DFT results

crystal & space group & theory & result \\
\hline
triclinic MnNi6Ir2 & P-1 & DFT (r2SCAN) & logarithmic derivative of the magnetic moment with respect to volume 1.17; B 219 GPa \\
tetragonal KPt4B4 & I4/m & DFT (r2SCAN) & density of states at the Fermi level with spin-orbit coupling 0.29 per eV per atom; spin-orbit-corrected cohesive energy E_coh 5.37 eV atom⁻¹ \\
orthorhombic Mg3PdIn2 & Cmmm & DFT (r2SCAN) & principal EFG component Vzz at the Pd site 1.98 ×10²¹ V/m²; Pd-site field-gradient asymmetry parameter 0.27; absolute value of the nuclear quadrupole coupling constant of palladium 31.6 MHz; highest NQR transition frequency for Pd 9.35 MHz \\
orthorhombic ZrPtSi & Pnma & DFT (r2SCAN) & computed fundamental gap including spin–orbit effects 0.00 eV \\